Computed values

1. Y2TiIr3 [P4/mmm]: DFT (r2SCAN) B$_{0}$ 163 GPa